DFT results

| Compound | Case | Method | Remark | Result |
|---|---|---|---|---|
| added Re atom in a-Ni50Zr50 | starting positions at the largest voids, after relaxation, mean over sites | DFT (r2SCAN) | a learned potential made the glass | Bader charge of Re (at rest) -1.39 e; Bader volume of Re (at rest) 23.0 Å³; magnetic moment of Re (at rest) 0 μB; distance from Re to its nearest atom (at rest) 2.48 Å |
| one rhenium atom on an unsupported 1H-MoSe2 monolayer with two neighbouring columns of selenium removed | where the atom settles on the sheet | r2SCAN+rVV10 | - | Bader charge of Re 0.14 e; Hirshfeld moment of Re 0.70 μB; net spin moment 1 μB; shortest Re-Mo distance 2.40 Å; shortest Re-Se distance 2.57 Å |
| Re adatom on a free-standing 1H-NbS2 monolayer with a V_S2 column vacancy (top and bottom S of the same column missing) | where the atom settles on the sheet | rev-vdW-DF2 | - | Bader charge of Re -0.19 e; Hirshfeld moment of Re 0.00 μB; net spin moment 0.0 μB; shortest Re-Nb distance 2.45 Å; shortest Re-S distance 2.46 Å |